First-principles data

We ran r2SCAN on V6P2N (C2/m) and found that its colour CIELAB (L*) is 80, its colour CIELAB (a*) is 1, its colour CIELAB (b*) is 2 and its colour CIELAB (C*) is 2.
When NiCu2Au (P4/mmm) is calculated with r2SCAN, the colour CIELAB (L*) is 84, the colour CIELAB (a*) is 0.00, the colour CIELAB (b*) is 5 and the colour CIELAB (C*) is 5.
When Mg₃Pd₂AuGa₃ (P6̄2m, hexagonal) is calculated with r2SCAN, the colour CIELAB (L*) is 87, the colour CIELAB (a*) is 0.00, the colour CIELAB (b*) is 16 and the colour CIELAB (C*) is 16.
When ZrAsP (P4/nmm) is calculated with r2SCAN, the colour CIELAB (L*) is 80, the colour CIELAB (a*) is -3, the colour CIELAB (b*) is 4 and the colour CIELAB (C*) is 5.
When C₁₄H₁₆AuS₆ (P1̄, triclinic) is calculated with r2SCAN+rVV10, the colour CIELAB (L*) is 43, the colour CIELAB (a*) is 0.00, the colour CIELAB (b*) is -7 and the colour CIELAB (C*) is 7.
We ran r2SCAN on Mg₇Pd₂Ag (P3m1, trigonal) and found that its colour CIELAB (L*) is 89, its colour CIELAB (a*) is 7, its colour CIELAB (b*) is 4 and its colour CIELAB (C*) is 9.
When In₂TiTa₂Se₆ (C2/m, monoclinic) is calculated with r2SCAN+rVV10, the colour CIELAB (L*) is 68, the colour CIELAB (a*) is 2, the colour CIELAB (b*) is 9 and the colour CIELAB (C*) is 9.
We ran r2SCAN on La2Ni4GaGe3 (P-4m2) and found that its colour CIELAB (L*) is 74, its colour CIELAB (a*) is 2, its colour CIELAB (b*) is 7 and its colour CIELAB (C*) is 8.
We ran r2SCAN on SrNiPt (P6₃/mmc, hexagonal) and found that its colour CIELAB (L*) is 74, its colour CIELAB (a*) is 1, its colour CIELAB (b*) is -2 and its colour CIELAB (C*) is 2.
We ran r2SCAN on Y₂CuAl₇ (P4mm, tetragonal) and found that its colour CIELAB (L*) is 82, its colour CIELAB (a*) is 0.00, its colour CIELAB (b*) is 1 and its colour CIELAB (C*) is 1.
We ran r2SCAN+rVV10 on Ge2IrTe2Se2 (C2/m) and found that its colour CIELAB (L*) is 71, its colour CIELAB (a*) is -5, its colour CIELAB (b*) is 3 and its colour CIELAB (C*) is 6.
When Pt₇Cu (Fm3̄m, cubic) is calculated with r2SCAN, the colour CIELAB (L*) is 90, the colour CIELAB (a*) is 0.00, the colour CIELAB (b*) is 4 and the colour CIELAB (C*) is 4.
We ran r2SCAN on Ti₃Ru₄Ga (Pmmm, orthorhombic) and found that its colour CIELAB (L*) is 81, its colour CIELAB (a*) is 0.00, its colour CIELAB (b*) is -1 and its colour CIELAB (C*) is 2.
When Ca₂Rh₂Ga₃Sn (Cm, monoclinic) is calculated with r2SCAN, the colour CIELAB (L*) is 75, the colour CIELAB (a*) is 6, the colour CIELAB (b*) is 4 and the colour CIELAB (C*) is 7.
When La₃Zn (Immm, orthorhombic) is calculated with r2SCAN, the colour CIELAB (L*) is 86, the colour CIELAB (a*) is -1, the colour CIELAB (b*) is 1 and the colour CIELAB (C*) is 2.
When CsCl-type ScRu is calculated with r2SCAN, the colour CIELAB (L*) is 68, the colour CIELAB (a*) is -9, the colour CIELAB (b*) is -3 and the colour CIELAB (C*) is 9.
We ran r2SCAN on V₂B₃ (Cmcm, orthorhombic) and found that its colour CIELAB (L*) is 77, its colour CIELAB (a*) is 1, its colour CIELAB (b*) is 1 and its colour CIELAB (C*) is 1.
We ran r2SCAN on La2Cu4GaSi3 (P-4m2) and found that its colour CIELAB (L*) is 75, its colour CIELAB (a*) is 1, its colour CIELAB (b*) is 1 and its colour CIELAB (C*) is 1.
When Rh3As2 (P21/m) is calculated with r2SCAN, the colour CIELAB (L*) is 78, the colour CIELAB (a*) is 1, the colour CIELAB (b*) is 1 and the colour CIELAB (C*) is 1.
When Sr₂RhCu₃ (Fmmm, orthorhombic) is calculated with r2SCAN, the colour CIELAB (L*) is 74, the colour CIELAB (a*) is 3, the colour CIELAB (b*) is -4 and the colour CIELAB (C*) is 5.
We ran r2SCAN on TiFeRhPt (I4̄m2, tetragonal) and found that its colour CIELAB (L*) is 82, its colour CIELAB (a*) is -1, its colour CIELAB (b*) is 4 and its colour CIELAB (C*) is 4.
When Ca₂CuZn₇ (P4̄m2, tetragonal) is calculated with r2SCAN, the colour CIELAB (L*) is 93, the colour CIELAB (a*) is -2, the colour CIELAB (b*) is 9 and the colour CIELAB (C*) is 9.
When NbWPt14 (P4/mmm) is calculated with r2SCAN, the colour CIELAB (L*) is 86, the colour CIELAB (a*) is 1, the colour CIELAB (b*) is 2 and the colour CIELAB (C*) is 2.
When Pd₉Ag₂Sn (P4/mmm, tetragonal) is calculated with r2SCAN, the colour CIELAB (L*) is 83, the colour CIELAB (a*) is 2, the colour CIELAB (b*) is 4 and the colour CIELAB (C*) is 4.
When Mg₈Ag₂In (Imm2, orthorhombic) is calculated with r2SCAN, the colour CIELAB (L*) is 92, the colour CIELAB (a*) is 0.00, the colour CIELAB (b*) is 0.00 and the colour CIELAB (C*) is 0.00.
We ran r2SCAN on SrAu₄GaAl₈ (P4mm, tetragonal) and found that its colour CIELAB (L*) is 68, its colour CIELAB (a*) is 16, its colour CIELAB (b*) is -7 and its colour CIELAB (C*) is 17.
When CsYbSe₂ (P6₃/mmc, hexagonal) is calculated with r2SCAN+rVV10, the colour CIELAB (L*) is 45, the colour CIELAB (a*) is -1, the colour CIELAB (b*) is -12 and the colour CIELAB (C*) is 12.
When TaNb2As (I-4) is calculated with r2SCAN, the colour CIELAB (L*) is 79, the colour CIELAB (a*) is 0.00, the colour CIELAB (b*) is 1 and the colour CIELAB (C*) is 1.
When La₂RhPdAs₂O₂ (P4̄m2, tetragonal) is calculated with r2SCAN, the colour CIELAB (L*) is 64, the colour CIELAB (a*) is -3, the colour CIELAB (b*) is -1 and the colour CIELAB (C*) is 3.
We ran r2SCAN on Hf₄Rh₁₂P (Im3̄m, cubic) and found that its colour CIELAB (L*) is 78, its colour CIELAB (a*) is -3, its colour CIELAB (b*) is -3 and its colour CIELAB (C*) is 4.
When Y₄SbAsS₂ (P2/m, monoclinic) is calculated with r2SCAN, the colour CIELAB (L*) is 56, the colour CIELAB (a*) is -2, the colour CIELAB (b*) is -7 and the colour CIELAB (C*) is 7.
When Ag₂Zn₄Al (R3̄m, rhombohedral) is calculated with r2SCAN, the colour CIELAB (L*) is 94, the colour CIELAB (a*) is 0.00, the colour CIELAB (b*) is 1 and the colour CIELAB (C*) is 1.